monoclinic V2Gd2O7 (space group C2) by r²SCAN+U shifted to the HSE06 gap => index of refraction along b at a wavelength of 589 nm 2.04, index of refraction at 589 nm for light polarized 26° from the c-axis 2.07, n(589 nm) at 15° from the a axis 3.16
orthorhombic ThCuFrS3 (space group Cmcm) by r²SCAN+rVV10 shifted to the HSE06 gap => refractive index along the a axis at 589 nm 2.48, index of refraction along b at a wavelength of 589 nm 2.25, refractive index for 589 nm light polarised parallel to the c-axis 2.50
monoclinic Cd2Rb2TeO6 (space group C2/m) by r²SCAN shifted to the HSE06 gap => refractive index along c* at a wavelength of 589 nm 1.79, refractive index along the a axis at 589 nm 1.86, index of refraction along b at a wavelength of 589 nm 1.86
monoclinic ordered Sr2NBr0.5Cl0.5 (space group P2/m) by r²SCAN shifted to the HSE06 gap => refractive index along the a axis at 589 nm 2.18, index of refraction along b at a wavelength of 589 nm 2.18, refractive index along c* at a wavelength of 589 nm 2.19
monoclinic MnNaIBr2 (space group P2_1/m) by r²SCAN+U+rVV10 shifted to the HSE06 gap => n(589 nm) at 4° from the a axis 1.91, n(589 nm) nearly ⊥ ab 1.95, index of refraction along b at a wavelength of 589 nm 1.97
rhombohedral YSr2SbO6 (space group R-3) by r²SCAN shifted to the HSE06 gap => n_o(589 nm) 1.90, refractive index for 589 nm light polarised parallel to the c-axis 1.88
monoclinic Bi2PbK2O6 (space group C2/m) by r²SCAN shifted to the HSE06 gap => n(589 nm) nearly ⊥ ab 2.03, index of refraction along b at a wavelength of 589 nm 2.22, n(589 nm) at 5° from the a axis 2.32
KNa3TcO5 (space group C2/m) by r²SCAN shifted to the HSE06 gap => index of refraction along b at a wavelength of 589 nm 1.75, n(589 nm) nearly ⊥ ab 1.85, n(589 nm) at 3° from the a axis 2.06
triclinic C16H26N2S2 (space group P-1) by r²SCAN+rVV10 shifted to the HSE06 gap => n(589 nm) at 34° from the a axis 1.60, index of refraction at 589 nm for light polarized 43° from the c-axis 1.81, 589 nm refractive index along an indicatrix axis inclined at 27° to b 1.91
monoclinic C16H12N2S2 (space group P2_1/m) by r²SCAN+rVV10 shifted to the HSE06 gap => n(589 nm) at 48° from the a axis 1.70, index of refraction along b at a wavelength of 589 nm 2.42, index of refraction at 589 nm for light polarized 28° from the c-axis 2.59
triclinic MnRb2GeI6 (space group P1) by r²SCAN+U+rVV10 shifted to the HSE06 gap => n(589 nm) at 49° from the a axis 2.11, 589 nm refractive index along an indicatrix axis inclined at 13° to b 2.14, index of refraction at 589 nm for light polarized 36° from the c-axis 2.22
monoclinic C11H10N2O2 (space group Cc) by r²SCAN+rVV10 shifted to the HSE06 gap => index of refraction at 589 nm for light polarized 45° from the c-axis 1.70, n(589 nm) at 13° from the a axis 1.80, index of refraction along b at a wavelength of 589 nm 1.85
KBrCl6 (space group C2/m) by r²SCAN+rVV10 shifted to the HSE06 gap => index of refraction at 589 nm for light polarized 7° from the c-axis 1.94, index of refraction along b at a wavelength of 589 nm 1.96, refractive index at 589 nm nearly normal to the bc plane 2.42
monoclinic CaHPO3·H2O (space group P2_1/c) by r²SCAN+rVV10 shifted to the HSE06 gap => index of refraction along b at a wavelength of 589 nm 1.59, refractive index along the a axis at 589 nm 1.61, refractive index along c* at a wavelength of 589 nm 1.63
orthorhombic PaMg2N3 (space group Immm) by r²SCAN shifted to the HSE06 gap => refractive index along the a axis at 589 nm 2.74, index of refraction along b at a wavelength of 589 nm 2.67, refractive index for 589 nm light polarised parallel to the c-axis 2.55
trigonal Na2KH3 (space group P-3m1) by r²SCAN shifted to the HSE06 gap => n_o(589 nm) 1.69, refractive index for 589 nm light polarised parallel to the c-axis 1.68